## reaction MoCp(CO)2(NO)* → MoCp(CO)(NO)* + CO* on Mo(110) precovered with 11.4 O per nm², 1.75 nm² cell
optB88-vdW//rev-vdW-DF2 results
remark: the same calculation in rev-vdW-DF2 missed its lab check on clean surfaces' barriers; the layer has a lower arrangement that the search missed; the barrier may be too high, as the path starts above the reactants' lowest state; the layer rearranges into a higher form than its reference, and a lower one may exist; the clean surface's cell may differ in width
change in transition-state energy from the clean surface, with both energies relative to the gas: 3.63 eV

## orthorhombic Si2N2O in Cmc2_1, missing N atom adjacent to Al substituting for Si, charge -1, spin 1/2, about C1 symmetry, nucleus: Si with 1 O at 1.65 Å and 2 N at 1.74 to 1.76 Å, with the most spin
HSE06 results
atomic spin population (Voronoi partitioning): 0.314 electrons
atomic s spin population ρs (PAW sphere): 0.077 electrons
p-orbital spin population in the atom's PAW sphere: 0.107 electrons
d contribution to the site's PAW-sphere spin magnetisation: 0.006 electrons